First-principles data

Formula, Symmetry, System, Theory, Remark, Result
Ru(CH3C(CH2)C(CH2)CH2)(CO)3 adsorbed on a (10-15)-oriented ruthenium substrate, -, -, r2SCAN+rVV10//rev-vdW-DF2, "the same calculation in rev-vdW-DF2 missed its lab check; some starts fell apart, so it may be short-lived", "formation energy (against Ru(s), CH4(g), H2O(g) and H2(g)) 7.53 eV"
α-Al2O3, R-3c, "Pd on Al's site, charge -3", r2SCAN, "such values missed their lab check, which had only other elements", initial-state Al 2p binding-energy shift from the perfect crystal (one atom 2.8 Å from the defect's centre) -0.71 eV; initial-state Al 2p binding-energy shift from the perfect crystal (mean over 3 atoms 2.9 Å from the defect's centre) -1.12 eV; initial-state Al 2p binding-energy shift from the perfect crystal (mean over 2 atoms 3.0 Å from the defect's centre) -1.34 eV; initial-state Al 2p binding-energy shift from the perfect crystal (one atom 3.3 Å from the defect's centre) -1.63 eV
beta-Si3N4, No. 176, "Al–C complex (Al_Si–C_Si), charge 0, spin 1/2, about C1 symmetry, nucleus: N with 2 Si at 1.71 Å and 1 Al at 1.84 Å, 2.71 Å from the atom with the most spin", PBEsol on HSE06 geometries, -, isotropic ¹⁴N hyperfine coupling a 9.94 MHz; axial ¹⁴N hyperfine coupling b (A∥ = a + 2b) 8.74 MHz; quadrupole coupling eQVzz/h of ¹⁴N 0.71 MHz; net spin on the atom (in its Voronoi cell) 0.169 electrons
adsorbed layer of CH3C on Si-terminated CoSi2(111), -, cell cross-section 1.12 nm^2, RPBE//rev-vdW-DF2, not checked against measurements, "mean formation energy per adsorbate (0.9 per nm², against CH4(g) and H2(g)) 2.95 eV"
the reaction HCN* → CN* + H* on Ir(111), -, -, harmonic transition-state theory on rev-vdW-DF2, this method missed its lab check on barriers, "log10 of the forward rate constant in s⁻¹ (200 °C) 3.7; log10 of the forward rate constant in s⁻¹ (300 °C) 5.5; log10 of the forward rate constant in s⁻¹ (400 °C) 6.7; log10 of the backward rate constant in s⁻¹ (300 °C, per site at unit coverages) 4.4; log10 of the reaction probability per collision from the gas (300 °C) -0.1"
elementary step *HBr → *Br + *H on the N/Ti-terminated (100) surface of TiN, -, -, harmonic transition-state theory on r2SCAN+rVV10//rev-vdW-DF2, the same calculation in rev-vdW-DF2 missed its lab check on barriers; no saddle was found on the path; a reactant or product has no intact minimum, "log10 of the backward rate constant in s⁻¹ (300 °C, per site at unit coverages) -0.2"
aqueous cleavage of the Si-O bond of Si(CH(CH3)2)(OH)2-OSiH3 (a cluster model of a low-k film or a silane's monolayer) by water, -, "associative mechanism, in pure water, 3 extra water molecules treated explicitly", PBE0-D3(BJ)/SMD//B3LYP-D4, this method missed its lab check, "Gibbs energy barrier at 25 °C (largest rise from the reactants or any minimum reached first) 107.2 kJ/mol; log10 of the Eyring rate per bond in s⁻¹ (25 °C, in pure water) -6.0"
NbN, No. 225, under [111] uniaxial tensile stress, RPBE, "not checked against measurements; in r2SCAN the structure is unstable, or nearly so, even before it's strained; another distortion may set in much earlier; earlier instabilities weren't tested", engineering tensile strain at the peak stress 50 %
gaseous SiHFClI, -, name: chlorofluoroiodosilane, ωB97X-D3(BJ), -, Si-H distance 1.466 Å; Si-F distance 1.589 Å; Si-Cl distance 2.026 Å; Si-I distance 2.391 Å; Cl-Si-F angle 108 degrees; Cl-Si-H angle 110 degrees
gas-phase dissociative ionization e⁻ + InMe2(CH2Ph) → InMe(CH2Ph) + CH3⁺ + 2 e⁻, -, -, ωB97M-V//ωB97X-D3(BJ), not checked against measurements, thermochemical threshold energy at 0 K 12.42 eV
wurtzite ZnO, -, "As interstitial (As_i), atoms exchanged with reservoirs of the pure elements", rev-vdW-DF2 with HSE06 band edges, a lower state may be missing; an unsure finite-size correction; not checked against measurements, formation energy with Fermi level in mid gap 2.85 eV; most stable charge with Fermi level in mid gap 3 e
α-cristobalite SiO2(101) with 4.9 single silanols per nm², -, "band of the bend of OH bonded to Si (mixed with the motion of the slab's own bonds; the 2nd highest in wavenumber of 3 such; one mode per cell) at the reacting site before the step Hf-O-H* + ZrCl4 → Hf-O-ZrCl3* + HCl (earlier: HfCl4 binds at O-H and loses Cl as HCl, then H2O replaces the grafted group's Cl with OH, releasing HCl (three times)), 1.6 nm² cell", PBEsol, "not checked against measurements; rough, from few k-points", "infrared intensity (per cell, summed over both in-plane directions) 76 km/mol"